* LiPd₂O₄ (Imma): r2SCAN shifted to the HSE06 gap refractive index at long wavelengths 2.61, electronic permittivity 6.80, refractive index at 589 nm 2.91, birefringence at long wavelengths 0.116, birefringence at 589 nm 0.289, onset of direct absorption at 1 per μm 2.37 eV
* AgPa2NbO8 (I-4): r2SCAN shifted to the HSE06 gap refractive index at long wavelengths 2.28, electronic permittivity 5.19, refractive index at 589 nm 2.37, birefringence at long wavelengths 0.020, birefringence at 589 nm 0.025, Abbe number 18